Relaxed structures from a DFT study of the reaction Al(N(CH3)2)3* → Al(N(CH3)2)2* + N(CH3)2* on Al-terminated θ-CuAl2(001) precovered with 1.1 iPr-amd per nm²

They can include metastable forms and reference structures, such as a clean host or a free molecule. Learned potentials proposed many of the starting structures, and made any amorphous part.

A slab (Al80C16Cu30H34N4), relaxed in rev-vdW-DF2 with the first 60 atoms held:
164
Lattice="13.5152 0 0 0 13.5152 0 0 0 25" pbc="T T F"
Al 2.275 0.068 6
Al 5.474 0.428 6
Al 13.447 2.275 6
Al 3.131 2.635 6
Al 7.681 2.771 6
Al 10.88 3.131 6
Al 5.338 4.978 6
Al 8.537 5.338 6
Al 13.087 5.474 6
Al 2.771 5.834 6
Al 10.744 7.681 6
Al 0.428 8.041 6
Al 4.978 8.177 6
Al 8.177 8.537 6
Al 2.635 10.384 6
Al 5.834 10.744 6
Al 10.384 10.88 6
Al 0.068 11.24 6
Al 8.041 13.087 6
Al 11.24 13.447 6
Cu 0 0 7.218
Cu 9.461 1.352 7.218
Cu 5.406 2.703 7.218
Cu 1.352 4.055 7.218
Cu 10.812 5.406 7.218
Cu 6.758 6.758 7.218
Cu 2.703 8.109 7.218
Cu 12.164 9.461 7.218
Cu 8.109 10.812 7.218
Cu 4.055 12.164 7.218
Al 3.987 0.924 8.435
Al 7.186 1.284 8.435
Al 11.736 1.419 8.435
Al 1.419 1.779 8.435
Al 9.393 3.627 8.435
Al 12.591 3.987 8.435
Al 3.627 4.122 8.435
Al 6.826 4.482 8.435
Al 1.284 6.33 8.435
Al 4.482 6.69 8.435
Al 9.033 6.826 8.435
Al 12.232 7.186 8.435
Al 6.69 9.033 8.435
Al 9.889 9.393 8.435
Al 0.924 9.529 8.435
Al 4.122 9.889 8.435
Al 12.096 11.736 8.435
Al 1.779 12.096 8.435
Al 6.33 12.232 8.435
Al 9.529 12.591 8.435
Cu 0 0 9.653
Cu 9.461 1.352 9.653
Cu 5.406 2.703 9.653
Cu 1.352 4.055 9.653
Cu 10.812 5.406 9.653
Cu 6.758 6.758 9.653
Cu 2.703 8.109 9.653
Cu 12.164 9.461 9.653
Cu 8.109 10.812 9.653
Cu 4.055 12.164 9.653
Al 5.473 0.418 10.824
Al 13.406 2.277 10.781
Al 3.111 2.582 10.783
Al 7.708 2.776 10.777
Al 5.352 4.977 10.826
Al 8.55 5.301 10.787
Al 13.113 5.504 10.763
Al 2.787 5.837 10.817
Al 10.759 7.682 10.815
Al 0.45 8.033 10.833
Al 4.985 8.189 10.799
Al 8.212 8.529 10.805
Al 2.612 10.372 10.784
Al 5.811 10.728 10.818
Al 10.395 10.912 10.781
Al 0.088 11.218 10.776
Al 8.013 13.1 10.801
Al 2.241 0.036 10.89
Al 10.88 3.115 10.851
Al 11.249 13.469 10.86
Cu 9.488 1.345 12.124
Cu 5.437 2.691 12.117
Cu 1.383 4.1 12.119
Cu 10.794 5.357 12.128
Cu 6.808 6.72 12.131
Cu 2.704 8.076 12.118
Cu 12.237 9.415 12.147
Cu 8.079 10.796 12.117
Cu 4.008 12.159 12.155
Cu 13.479 13.503 12.19
Al 12.617 3.878 12.977
Al 3.699 4.176 12.985
Al 7.13 4.359 12.997
Al 9.101 6.927 13.029
Al 12.396 7.047 12.962
Al 1.639 11.713 13.029
Al 11.99 11.699 13.007
Al 3.893 0.971 13.076
Al 7.215 1.275 13.1
Al 1.388 1.806 13.098
Al 4.528 6.664 13.059
Al 6.61 9.02 13.063
Al 9.921 9.418 13.086
Al 4.113 9.867 13.099
Al 6.324 12.308 13.069
Al 9.512 12.559 13.067
Al 11.676 1.367 13.371
Al 9.653 3.455 13.414
Al 1.459 6.281 13.362
Al 0.912 9.106 13.484
H 2.493 4.591 15.103
H 9.255 5.214 15.086
H 13.177 10.32 15.244
H 12.456 13.193 15.207
N 11.407 1.428 15.319
N 10.144 3.391 15.309
N 1.607 6.413 15.307
N 0.718 8.571 15.372
C 12.1 0.324 16.034
C 10.848 2.461 15.974
C 9.617 4.625 15.957
C 2.178 5.209 15.968
H 11.546 5.623 15.958
C 1.081 7.439 15.998
H 11.642 8.475 15.995
H 0.443 1.433 16.14
H 0.277 4.167 16.096
H 4.168 6.058 16.104
C 13.47 9.64 16.072
H 7.631 3.796 16.226
H 10.394 12.51 16.157
H 1.623 10.987 16.377
C 10.658 5.543 16.606
C 1.183 4.306 16.707
C 3.477 5.477 16.733
H 10.224 6.551 16.702
C 12.131 9.191 16.674
C 13.388 0.73 16.765
H 1.647 3.318 16.845
C 8.353 4.401 16.795
H 11.463 10.059 16.766
C 11.139 12.954 16.836
H 0.503 13.357 16.912
H 3.964 4.517 16.968
H 7.884 5.375 17.01
C 0.839 10.502 16.98
H 11.697 12.136 17.314
C 11.089 2.639 17.456
C 0.808 7.261 17.476
H 0.235 11.286 17.458
H 12.018 3.212 17.604
H 10.975 5.223 17.608
H 13.379 6.709 17.602
H 10.593 13.486 17.626
H 13.226 1.19 17.748
H 0.888 4.675 17.698
H 3.339 6.019 17.679
H 12.214 8.731 17.667
H 8.537 3.901 17.756
H 1.34 9.938 17.778
H 10.276 3.185 17.935
H 11.208 1.688 17.973
H 1.597 6.681 17.958
H 0.716 8.208 18.004
